DFT results

r2SCAN+rVV10 run on a single Ru adatom on Ru(0001) under 1.5% of biaxial compression (remark: functionals disagree on its spin) finished: d(ad–Ru), shortest, most stable site = 2.40 angstrom, adsorption height at the most stable site, measured from the clean surface's topmost atom = 1.81 angstrom, Bader charge at the most stable site = 0.01 e, adatom spin moment magnitude (Hirshfeld) at the preferred adsorption site = 1.47 μB, energy of the hcp hollow relative to the fcc hollow = -0.320 eV